Relaxed structures from a DFT study of Si2Cl6 adsorbed on Co/Si-terminated CoSi(100) precovered with 0.6 iPr-dad per nm²

They can include metastable forms and reference structures, such as a clean host or a free molecule. Learned potentials proposed many of the starting structures, and made any amorphous part.

A slab (C8Cl6Co64H16N2Si66), relaxed in rev-vdW-DF2 with the first 64 atoms held:
162
Lattice="12.4992 0 0 0 12.4992 0 0 0 27.5" pbc="T T F"
Co 0 2.219 6
Co 6.25 2.219 6
Co 3.125 5.344 6
Co 9.374 5.344 6
Co 0 8.469 6
Co 6.25 8.469 6
Co 3.125 11.594 6
Co 9.374 11.594 6
Si 0.983 0 6.055
Si 7.232 0 6.055
Si 4.107 3.125 6.055
Si 10.357 3.125 6.055
Si 0.983 6.25 6.055
Si 7.232 6.25 6.055
Si 4.107 9.374 6.055
Si 10.357 9.374 6.055
Si 4.687 0.58 6.874
Si 10.937 0.58 6.874
Co 2.468 1.562 6.929
Co 8.718 1.562 6.929
Si 1.562 3.704 6.874
Si 7.812 3.704 6.874
Co 5.593 4.687 6.929
Co 11.842 4.687 6.929
Si 4.687 6.829 6.874
Si 10.937 6.829 6.874
Co 2.468 7.812 6.929
Co 8.718 7.812 6.929
Si 1.562 9.954 6.874
Si 7.812 9.954 6.874
Co 5.593 10.937 6.929
Co 11.842 10.937 6.929
Co 4.687 2.468 8.21
Co 10.937 2.468 8.21
Co 1.562 5.593 8.21
Co 7.812 5.593 8.21
Co 4.687 8.718 8.21
Co 10.937 8.718 8.21
Co 1.562 11.842 8.21
Co 7.812 11.842 8.21
Si 0.58 1.562 8.264
Si 6.829 1.562 8.264
Si 3.704 4.687 8.264
Si 9.954 4.687 8.264
Si 0.58 7.812 8.264
Si 6.829 7.812 8.264
Si 3.704 10.937 8.264
Si 9.954 10.937 8.264
Co 5.344 0 9.138
Co 11.594 0 9.138
Si 3.125 0.983 9.084
Si 9.374 0.983 9.084
Co 2.219 3.125 9.138
Co 8.469 3.125 9.138
Si 0 4.107 9.084
Si 6.25 4.107 9.084
Co 5.344 6.25 9.138
Co 11.594 6.25 9.138
Si 3.125 7.232 9.084
Si 9.374 7.232 9.084
Co 2.219 9.374 9.138
Co 8.469 9.374 9.138
Si 0 10.357 9.084
Si 6.25 10.357 9.084
Co 0.015 2.233 10.429
Co 6.263 2.209 10.426
Co 3.14 5.341 10.424
Co 9.39 5.341 10.422
Co 0.023 8.46 10.419
Co 6.267 8.465 10.422
Co 3.147 11.605 10.418
Co 9.392 11.588 10.422
Si 0.984 0.012 10.467
Si 4.105 3.113 10.496
Si 10.361 3.127 10.497
Si 7.237 6.234 10.485
Si 0.992 6.253 10.487
Si 4.114 9.374 10.481
Si 10.359 9.369 10.472
Si 7.24 12.494 10.485
Si 4.712 0.558 11.327
Si 10.942 0.573 11.308
Co 8.74 1.533 11.307
Si 1.582 3.695 11.331
Si 7.817 3.684 11.305
Co 5.609 4.651 11.309
Co 11.833 4.707 11.35
Si 4.682 6.809 11.303
Si 10.963 6.817 11.3
Co 2.475 7.811 11.338
Co 8.733 7.779 11.34
Si 1.568 9.934 11.306
Si 7.845 9.931 11.313
Co 5.621 10.92 11.323
Co 11.836 10.918 11.291
Co 2.475 1.545 11.357
Co 1.573 11.828 12.534
Co 4.708 2.453 12.606
Co 10.982 2.49 12.628
Co 1.597 5.621 12.599
Co 7.862 5.597 12.609
Co 4.727 8.732 12.591
Co 10.95 8.703 12.561
Co 7.868 11.841 12.598
Si 6.823 7.789 12.732
Si 0.594 1.528 12.803
Si 6.842 1.526 12.82
Si 3.71 4.649 12.836
Si 0.596 7.797 12.841
Si 3.721 10.916 12.756
Si 9.975 10.897 12.837
Si 9.985 4.65 12.854
Co 8.443 3.059 13.419
Co 5.322 6.189 13.409
Si 0.046 10.298 13.421
Co 11.575 12.438 13.43
Si 9.457 0.935 13.467
Co 2.2 3.03 13.518
Si 6.318 4.043 13.467
Si 0.08 4.071 13.452
Si 9.451 7.108 13.489
Si 3.207 7.197 13.491
Co 2.203 9.341 13.509
Co 8.459 9.306 13.519
Si 6.355 10.28 13.464
Co 5.374 12.387 13.495
Si 3.183 0.85 13.551
Co 11.585 6.201 13.621
N 8.912 7.863 15.058
H 6.978 7.076 15.16
N 11.808 6.789 15.395
H 1.006 5.585 15.518
Si 2.48 0.048 15.686
Cl 2.449 2.929 15.748
Cl 2.665 10.297 15.695
C 9.958 8.393 15.831
Cl 5.901 0.246 15.865
C 7.752 7.374 15.895
H 8.551 5.351 16.001
C 11.222 7.849 15.996
C 0.329 6.072 16.233
H 6.977 9.388 16.217
H 11.539 4.32 16.391
Cl 0.552 0.188 16.481
H 9.694 9.227 16.486
H 1.601 7.822 16.555
C 8.165 6.131 16.676
H 11.795 8.337 16.793
C 7.165 8.464 16.785
C 12.119 4.988 17.046
C 1.194 6.969 17.119
Si 4.263 0.221 17.245
H 7.292 5.722 17.206
H 6.202 8.116 17.187
H 8.942 6.37 17.418
H 2.04 6.365 17.479
H 0.36 4.379 17.584
H 7.816 8.699 17.64
H 11.431 5.443 17.777
H 0.663 7.348 18.005
Cl 4.47 1.909 18.393
Cl 4.646 11.118 18.492

A slab (C8Cl6Co64H16N2Si66), relaxed in rev-vdW-DF2 with the first 64 atoms held:
162
Lattice="12.4992 0 0 0 12.4992 0 0 0 27.5" pbc="T T F"
Co 0 2.219 6
Co 6.25 2.219 6
Co 3.125 5.344 6
Co 9.374 5.344 6
Co 0 8.469 6
Co 6.25 8.469 6
Co 3.125 11.594 6
Co 9.374 11.594 6
Si 0.983 0 6.055
Si 7.232 0 6.055
Si 4.107 3.125 6.055
Si 10.357 3.125 6.055
Si 0.983 6.25 6.055
Si 7.232 6.25 6.055
Si 4.107 9.374 6.055
Si 10.357 9.374 6.055
Si 4.687 0.58 6.874
Si 10.937 0.58 6.874
Co 2.468 1.562 6.929
Co 8.718 1.562 6.929
Si 1.562 3.704 6.874
Si 7.812 3.704 6.874
Co 5.593 4.687 6.929
Co 11.842 4.687 6.929
Si 4.687 6.829 6.874
Si 10.937 6.829 6.874
Co 2.468 7.812 6.929
Co 8.718 7.812 6.929
Si 1.562 9.954 6.874
Si 7.812 9.954 6.874
Co 5.593 10.937 6.929
Co 11.842 10.937 6.929
Co 4.687 2.468 8.21
Co 10.937 2.468 8.21
Co 1.562 5.593 8.21
Co 7.812 5.593 8.21
Co 4.687 8.718 8.21
Co 10.937 8.718 8.21
Co 1.562 11.842 8.21
Co 7.812 11.842 8.21
Si 0.58 1.562 8.264
Si 6.829 1.562 8.264
Si 3.704 4.687 8.264
Si 9.954 4.687 8.264
Si 0.58 7.812 8.264
Si 6.829 7.812 8.264
Si 3.704 10.937 8.264
Si 9.954 10.937 8.264
Co 5.344 0 9.138
Co 11.594 0 9.138
Si 3.125 0.983 9.084
Si 9.374 0.983 9.084
Co 2.219 3.125 9.138
Co 8.469 3.125 9.138
Si 0 4.107 9.084
Si 6.25 4.107 9.084
Co 5.344 6.25 9.138
Co 11.594 6.25 9.138
Si 3.125 7.232 9.084
Si 9.374 7.232 9.084
Co 2.219 9.374 9.138
Co 8.469 9.374 9.138
Si 0 10.357 9.084
Si 6.25 10.357 9.084
Co 0.002 2.219 10.404
Co 6.266 2.223 10.426
Co 3.136 5.338 10.423
Co 9.399 5.344 10.415
Co 0.022 8.457 10.412
Co 6.257 8.464 10.425
Co 9.384 11.582 10.428
Si 7.238 -0.001 10.491
Si 4.109 3.126 10.498
Si 10.357 3.131 10.482
Si 0.992 6.242 10.485
Si 7.234 6.251 10.469
Si 4.101 9.374 10.482
Si 10.365 9.382 10.479
Co 3.121 11.587 10.459
Si 0.99 12.467 10.513
Si 4.719 0.576 11.288
Si 10.929 0.556 11.302
Co 8.735 1.53 11.316
Si 1.583 3.696 11.311
Si 7.826 3.686 11.297
Co 5.594 4.684 11.342
Co 11.855 4.689 11.334
Si 4.684 6.812 11.324
Si 10.961 6.819 11.298
Co 2.474 7.796 11.315
Co 8.714 7.837 11.307
Si 1.553 9.945 11.339
Si 7.813 9.947 11.321
Co 5.623 10.912 11.287
Co 11.877 10.905 11.312
Co 2.496 1.514 11.366
Si 0.543 1.614 12.617
Co 4.731 2.496 12.615
Co 10.952 2.5 12.599
Co 1.601 5.596 12.62
Co 7.856 5.605 12.561
Co 10.949 8.716 12.589
Co 4.711 8.753 12.601
Co 7.851 11.818 12.616
Si 6.832 7.801 12.747
Si 6.874 1.546 12.843
Si 9.972 4.658 12.813
Si 0.586 7.752 12.81
Si 3.798 10.921 12.811
Si 9.952 10.918 12.826
Co 1.655 11.858 12.814
Si 3.709 4.642 12.874
Co 8.462 3.071 13.422
Si 9.411 7.143 13.373
Co 5.382 12.458 13.407
Co 11.62 12.473 13.413
Si 9.478 0.933 13.481
Si 3.349 0.956 13.544
Co 2.106 3.047 13.499
Si 6.353 4.05 13.458
Si 0.055 4.079 13.49
Co 5.373 6.173 13.496
Co 11.537 6.181 13.528
Si 3.196 7.191 13.468
Co 2.195 9.292 13.462
Si 12.386 10.231 13.495
Si 6.281 10.329 13.499
Co 8.408 9.226 13.733
C 1.178 0.135 14.66
C 1.81 11.337 14.833
N 2.099 1.266 14.864
N 1.071 10.124 14.919
H 0.14 0.257 15.094
H 2.787 11.331 15.339
Cl 5.982 6.683 15.636
Si 7.795 8.195 15.656
Cl 9.571 9.823 15.724
H 3.289 3.525 15.898
Cl 11.348 6.442 15.929
H 4.43 2.158 16.001
H 2.551 8.149 16.149
H 0.124 8.702 16.08
C 2.333 1.616 16.299
C 0.851 9.506 16.267
C 3.506 2.578 16.424
H 0.793 3.14 16.425
Cl 8.703 4.616 16.611
Si 9.317 6.594 16.686
H 2.591 0.673 16.822
C 2.134 8.905 16.831
H 11.846 11.006 16.784
H 0.208 1.512 16.859
C 1.066 2.197 16.925
H 2.906 9.671 17.004
C 0.234 10.528 17.222
Cl 6.864 9.176 17.275
H 3.683 2.81 17.484
H 0.964 11.307 17.495
H 1.92 8.423 17.796
H 1.242 2.407 17.99
H 12.42 10.023 18.147
Cl 9.681 7.065 18.663

A slab (C8Cl6Co64H16N2Si66), relaxed in rev-vdW-DF2 with the first 64 atoms held:
162
Lattice="12.4992 0 0 0 12.4992 0 0 0 27.5" pbc="T T F"
Co 0 2.219 6
Co 6.25 2.219 6
Co 3.125 5.344 6
Co 9.374 5.344 6
Co 0 8.469 6
Co 6.25 8.469 6
Co 3.125 11.594 6
Co 9.374 11.594 6
Si 0.983 0 6.055
Si 7.232 0 6.055
Si 4.107 3.125 6.055
Si 10.357 3.125 6.055
Si 0.983 6.25 6.055
Si 7.232 6.25 6.055
Si 4.107 9.374 6.055
Si 10.357 9.374 6.055
Si 4.687 0.58 6.874
Si 10.937 0.58 6.874
Co 2.468 1.562 6.929
Co 8.718 1.562 6.929
Si 1.562 3.704 6.874
Si 7.812 3.704 6.874
Co 5.593 4.687 6.929
Co 11.842 4.687 6.929
Si 4.687 6.829 6.874
Si 10.937 6.829 6.874
Co 2.468 7.812 6.929
Co 8.718 7.812 6.929
Si 1.562 9.954 6.874
Si 7.812 9.954 6.874
Co 5.593 10.937 6.929
Co 11.842 10.937 6.929
Co 4.687 2.468 8.21
Co 10.937 2.468 8.21
Co 1.562 5.593 8.21
Co 7.812 5.593 8.21
Co 4.687 8.718 8.21
Co 10.937 8.718 8.21
Co 1.562 11.842 8.21
Co 7.812 11.842 8.21
Si 0.58 1.562 8.264
Si 6.829 1.562 8.264
Si 3.704 4.687 8.264
Si 9.954 4.687 8.264
Si 0.58 7.812 8.264
Si 6.829 7.812 8.264
Si 3.704 10.937 8.264
Si 9.954 10.937 8.264
Co 5.344 0 9.138
Co 11.594 0 9.138
Si 3.125 0.983 9.084
Si 9.374 0.983 9.084
Co 2.219 3.125 9.138
Co 8.469 3.125 9.138
Si 0 4.107 9.084
Si 6.25 4.107 9.084
Co 5.344 6.25 9.138
Co 11.594 6.25 9.138
Si 3.125 7.232 9.084
Si 9.374 7.232 9.084
Co 2.219 9.374 9.138
Co 8.469 9.374 9.138
Si 0 10.357 9.084
Si 6.25 10.357 9.084
Co 0.022 2.224 10.43
Co 6.238 2.212 10.442
Co 3.144 5.335 10.425
Co 9.398 5.345 10.409
Co 0.015 8.456 10.41
Co 6.266 8.468 10.426
Co 3.142 11.608 10.425
Co 9.397 11.595 10.416
Si 0.987 0.01 10.488
Si 7.238 0 10.47
Si 4.101 3.103 10.527
Si 10.369 3.123 10.479
Si 0.989 6.251 10.465
Si 7.239 6.253 10.469
Si 4.114 9.377 10.487
Si 10.354 9.363 10.481
Si 4.704 0.565 11.341
Si 10.957 0.561 11.3
Co 8.739 1.553 11.315
Si 1.572 3.689 11.32
Si 7.834 3.675 11.309
Co 11.839 4.686 11.333
Si 4.705 6.823 11.32
Si 10.958 6.806 11.307
Co 2.49 7.791 11.29
Si 1.561 9.926 11.291
Si 7.829 9.938 11.316
Co 5.595 10.931 11.325
Co 11.843 10.899 11.298
Co 2.498 1.545 11.392
Co 5.596 4.661 11.351
Co 8.72 7.802 11.353
Co 7.842 5.575 12.54
Co 10.985 2.473 12.598
Co 1.592 5.637 12.564
Co 10.949 8.686 12.573
Co 4.739 8.752 12.615
Co 1.568 11.812 12.568
Co 7.859 11.859 12.56
Si 6.863 1.518 12.761
Co 4.672 2.413 12.794
Si 9.963 4.636 12.826
Si 3.702 4.708 12.766
Si 0.582 7.784 12.807
Si 6.847 7.776 12.795
Si 3.72 10.911 12.841
Si 9.958 10.887 12.82
Si 0.592 1.537 12.855
Si 0.078 4.064 13.448
Si 3.194 7.208 13.445
Co 2.189 9.306 13.414
Si 6.35 10.317 13.447
Co 11.572 12.414 13.407
Si 9.475 0.899 13.459
Co 8.484 2.998 13.503
Co 2.179 3.115 13.48
Si 6.348 4.046 13.465
Co 11.617 6.145 13.541
Co 5.322 6.19 13.493
Si 9.442 7.055 13.481
Si 0.052 10.269 13.454
Co 5.387 12.391 13.498
Si 3.097 0.78 13.572
Co 8.435 9.335 13.602
Si 4.635 2.403 15.091
N 8.72 8.778 15.318
N 11.552 6.646 15.422
C 9.231 7.408 15.356
H 1.039 6.043 15.526
Cl 2.608 0.418 15.679
Cl 5.888 0.418 15.688
Cl 2.732 3.663 15.697
Cl 8.456 3.419 15.83
Cl 5.626 6.095 15.858
H 8.505 6.722 15.852
H 8.577 11.447 15.948
Si 6.286 3.971 15.964
C 10.559 7.218 16.017
H 6.378 10.123 16.088
C 0.286 6.395 16.245
H 0.946 8.469 16.151
C 8.363 9.392 16.609
H 10.091 10.726 16.554
H 12.12 4.38 16.734
C 9.003 10.778 16.712
H 6.39 8.465 16.755
C 6.85 9.458 16.83
C 0.823 7.668 16.898
H 10.682 7.558 17.055
C 0.005 5.276 17.245
H 1.811 7.454 17.332
H 8.782 8.745 17.404
H 0.176 8.037 17.708
H 8.808 11.219 17.702
H 0.931 4.999 17.767
H 6.635 9.873 17.826
H 11.762 5.593 17.994
Cl 6.166 3.798 18.055

A slab (C8Cl6Co64H16N2Si66), relaxed in rev-vdW-DF2 with the first 64 atoms held:
162
Lattice="12.4992 0 0 0 12.4992 0 0 0 27.5" pbc="T T F"
Co 0 2.219 6
Co 6.25 2.219 6
Co 3.125 5.344 6
Co 9.374 5.344 6
Co 0 8.469 6
Co 6.25 8.469 6
Co 3.125 11.594 6
Co 9.374 11.594 6
Si 0.983 0 6.055
Si 7.232 0 6.055
Si 4.107 3.125 6.055
Si 10.357 3.125 6.055
Si 0.983 6.25 6.055
Si 7.232 6.25 6.055
Si 4.107 9.374 6.055
Si 10.357 9.374 6.055
Si 4.687 0.58 6.874
Si 10.937 0.58 6.874
Co 2.468 1.562 6.929
Co 8.718 1.562 6.929
Si 1.562 3.704 6.874
Si 7.812 3.704 6.874
Co 5.593 4.687 6.929
Co 11.842 4.687 6.929
Si 4.687 6.829 6.874
Si 10.937 6.829 6.874
Co 2.468 7.812 6.929
Co 8.718 7.812 6.929
Si 1.562 9.954 6.874
Si 7.812 9.954 6.874
Co 5.593 10.937 6.929
Co 11.842 10.937 6.929
Co 4.687 2.468 8.21
Co 10.937 2.468 8.21
Co 1.562 5.593 8.21
Co 7.812 5.593 8.21
Co 4.687 8.718 8.21
Co 10.937 8.718 8.21
Co 1.562 11.842 8.21
Co 7.812 11.842 8.21
Si 0.58 1.562 8.264
Si 6.829 1.562 8.264
Si 3.704 4.687 8.264
Si 9.954 4.687 8.264
Si 0.58 7.812 8.264
Si 6.829 7.812 8.264
Si 3.704 10.937 8.264
Si 9.954 10.937 8.264
Co 5.344 0 9.138
Co 11.594 0 9.138
Si 3.125 0.983 9.084
Si 9.374 0.983 9.084
Co 2.219 3.125 9.138
Co 8.469 3.125 9.138
Si 0 4.107 9.084
Si 6.25 4.107 9.084
Co 5.344 6.25 9.138
Co 11.594 6.25 9.138
Si 3.125 7.232 9.084
Si 9.374 7.232 9.084
Co 2.219 9.374 9.138
Co 8.469 9.374 9.138
Si 0 10.357 9.084
Si 6.25 10.357 9.084
Co 0.023 2.222 10.421
Co 6.274 2.221 10.421
Co 3.142 5.35 10.431
Co 9.39 5.331 10.416
Co 0.01 8.463 10.425
Co 6.269 8.464 10.419
Co 3.151 11.604 10.414
Co 9.39 11.602 10.424
Si 0.988 0.013 10.458
Si 7.245 0.003 10.487
Si 4.112 3.123 10.492
Si 10.363 3.123 10.482
Si 7.225 6.234 10.49
Si 0.99 6.254 10.499
Si 4.117 9.372 10.471
Si 10.356 9.364 10.493
Si 4.72 0.555 11.318
Si 10.952 0.565 11.309
Co 2.481 1.551 11.346
Co 8.73 1.556 11.349
Si 1.586 3.702 11.329
Si 7.836 3.678 11.315
Co 11.862 4.668 11.296
Si 4.692 6.813 11.336
Si 10.939 6.815 11.302
Co 2.464 7.822 11.346
Co 8.727 7.769 11.303
Si 1.566 9.933 11.307
Si 7.837 9.932 11.298
Co 5.623 10.922 11.312
Co 11.835 10.913 11.298
Co 5.586 4.671 11.373
Co 1.579 11.835 12.514
Co 4.705 2.428 12.585
Co 10.995 2.49 12.594
Co 1.618 5.635 12.626
Co 7.825 5.559 12.58
Co 4.725 8.744 12.571
Co 10.98 8.724 12.617
Co 7.868 11.839 12.601
Si 3.722 10.92 12.745
Si 0.603 1.546 12.788
Si 6.843 1.504 12.84
Si 3.717 4.651 12.832
Si 9.962 4.654 12.812
Si 6.832 7.759 12.82
Si 0.614 7.801 12.889
Si 9.984 10.903 12.872
Si 0.078 4.092 13.438
Co 11.569 6.194 13.417
Co 8.455 9.286 13.406
Si 0.067 10.323 13.425
Si 6.359 10.256 13.441
Co 11.604 12.444 13.433
Si 3.19 0.84 13.521
Si 9.486 0.915 13.471
Co 2.197 3.034 13.51
Co 8.496 3.009 13.543
Si 6.316 3.922 13.49
Si 3.205 7.247 13.491
Si 9.443 7.15 13.46
Co 2.216 9.364 13.533
Co 5.373 12.363 13.495
Co 5.3 6.232 13.623
N 5.609 5.651 15.329
N 8.426 3.506 15.427
C 6.106 4.273 15.362
H 10.442 3.015 15.484
Si 2.378 0.167 15.66
Cl 2.657 10.325 15.679
Cl 2.19 2.728 15.781
H 5.367 3.592 15.848
Cl 5.811 0.121 15.905
H 4.93 8.263 15.923
C 7.431 4.069 16.027
H 3.062 6.502 16.133
C 9.671 3.253 16.231
Cl 0.382 0.067 16.331
H 10.19 5.364 16.35
H 9.13 1.162 16.517
H 6.571 7.878 16.501
C 5.165 6.216 16.614
C 5.499 7.705 16.683
H 3.431 4.889 16.799
C 3.677 5.957 16.87
C 10.14 4.482 17.008
C 9.459 2.026 17.115
H 7.551 4.398 17.069
Si 4.144 0.239 17.254
H 11.152 4.289 17.394
H 5.732 5.691 17.409
H 10.402 1.76 17.613
H 5.236 8.111 17.671
H 8.696 2.222 17.885
H 9.496 4.717 17.868
H 3.399 6.317 17.872
Cl 4.477 1.99 18.302
Cl 4.416 11.21 18.61

A slab (C8Cl6Co64H16N2Si66), relaxed in rev-vdW-DF2 with the first 64 atoms held:
162
Lattice="12.4992 0 0 0 12.4992 0 0 0 27.5" pbc="T T F"
Co 0 2.219 6
Co 6.25 2.219 6
Co 3.125 5.344 6
Co 9.374 5.344 6
Co 0 8.469 6
Co 6.25 8.469 6
Co 3.125 11.594 6
Co 9.374 11.594 6
Si 0.983 0 6.055
Si 7.232 0 6.055
Si 4.107 3.125 6.055
Si 10.357 3.125 6.055
Si 0.983 6.25 6.055
Si 7.232 6.25 6.055
Si 4.107 9.374 6.055
Si 10.357 9.374 6.055
Si 4.687 0.58 6.874
Si 10.937 0.58 6.874
Co 2.468 1.562 6.929
Co 8.718 1.562 6.929
Si 1.562 3.704 6.874
Si 7.812 3.704 6.874
Co 5.593 4.687 6.929
Co 11.842 4.687 6.929
Si 4.687 6.829 6.874
Si 10.937 6.829 6.874
Co 2.468 7.812 6.929
Co 8.718 7.812 6.929
Si 1.562 9.954 6.874
Si 7.812 9.954 6.874
Co 5.593 10.937 6.929
Co 11.842 10.937 6.929
Co 4.687 2.468 8.21
Co 10.937 2.468 8.21
Co 1.562 5.593 8.21
Co 7.812 5.593 8.21
Co 4.687 8.718 8.21
Co 10.937 8.718 8.21
Co 1.562 11.842 8.21
Co 7.812 11.842 8.21
Si 0.58 1.562 8.264
Si 6.829 1.562 8.264
Si 3.704 4.687 8.264
Si 9.954 4.687 8.264
Si 0.58 7.812 8.264
Si 6.829 7.812 8.264
Si 3.704 10.937 8.264
Si 9.954 10.937 8.264
Co 5.344 0 9.138
Co 11.594 0 9.138
Si 3.125 0.983 9.084
Si 9.374 0.983 9.084
Co 2.219 3.125 9.138
Co 8.469 3.125 9.138
Si 0 4.107 9.084
Si 6.25 4.107 9.084
Co 5.344 6.25 9.138
Co 11.594 6.25 9.138
Si 3.125 7.232 9.084
Si 9.374 7.232 9.084
Co 2.219 9.374 9.138
Co 8.469 9.374 9.138
Si 0 10.357 9.084
Si 6.25 10.357 9.084
Co 0.012 2.22 10.421
Co 6.26 2.199 10.434
Co 9.382 5.331 10.428
Co 3.147 5.36 10.439
Co 0.004 8.46 10.418
Co 6.253 8.466 10.447
Co 3.133 11.583 10.408
Co 9.391 11.601 10.424
Si 0.984 0.013 10.463
Si 4.108 3.117 10.488
Si 10.357 3.13 10.482
Si 7.231 6.24 10.496
Si 0.994 6.252 10.492
Si 4.114 9.359 10.518
Si 10.356 9.379 10.491
Si 7.231 12.491 10.495
Si 4.693 0.559 11.316
Si 10.955 0.58 11.309
Co 2.489 1.544 11.293
Co 8.722 1.55 11.334
Si 1.574 3.703 11.299
Si 7.819 3.681 11.323
Co 5.606 4.651 11.293
Co 11.862 4.666 11.304
Si 4.715 6.835 11.311
Si 10.932 6.812 11.293
Co 8.737 7.774 11.304
Si 7.846 9.943 11.285
Si 1.552 9.956 11.277
Co 11.84 10.941 11.314
Co 2.5 7.809 11.38
Co 5.625 10.895 11.375
Co 4.713 2.469 12.622
Co 10.974 2.496 12.595
Co 1.606 5.614 12.621
Co 7.852 5.588 12.615
Co 10.975 8.736 12.605
Co 1.574 11.881 12.565
Co 7.863 11.859 12.617
Si 0.569 7.79 12.732
Si 3.647 10.973 12.665
Si 6.808 1.49 12.819
Si 0.601 1.565 12.773
Si 9.97 4.644 12.843
Co 4.71 8.75 12.768
Si 3.742 4.654 12.871
Si 6.892 7.79 12.86
Si 10.006 10.926 12.873
Si 9.481 0.909 13.425
Co 2.193 3.079 13.416
Si 6.301 4.056 13.433
Co 5.359 6.189 13.393
Co 11.574 6.193 13.402
Co 8.515 9.312 13.386
Si 0.067 10.322 13.436
Si 3.156 0.959 13.487
Co 8.445 3.006 13.509
Si 0.084 4.067 13.456
Si 3.225 7.076 13.519
Si 9.469 7.171 13.469
Co 2.169 9.371 13.466
Si 6.476 10.294 13.519
Co 5.221 12.406 13.513
Co 11.611 12.461 13.501
C 4.641 9.309 14.767
N 5.378 10.569 14.924
N 2.56 8.077 14.969
C 3.214 9.293 15.169
H 5.189 8.491 15.277
H 0.853 6.962 15.361
Cl 12.444 0.348 15.752
H 5.636 0.589 15.813
H 7.277 12.379 15.816
Cl 8.359 3.088 15.905
C 1.588 7.535 15.962
H 2.865 9.919 15.999
H 0.403 9.362 16.082
H 2.802 5.753 16.281
C 5.694 10.975 16.321
C 6.303 12.371 16.327
H 7.522 9.807 16.451
C 0.837 8.601 16.749
Cl 11.418 4.184 16.834
C 2.333 6.557 16.869
H 4.724 11.022 16.852
C 6.593 9.955 17.026
H 6.104 8.976 17.134
Si 11.037 0.658 17.245
Si 9.976 2.775 17.194
Cl 9.702 11.614 17.198
H 0.01 8.122 17.293
H 6.448 0.225 17.36
H 3.12 7.077 17.439
H 1.481 9.099 17.491
H 1.634 6.098 17.585
H 6.854 10.311 18.033
Cl 12.07 0.625 19.025
Cl 9.196 3.027 19.082
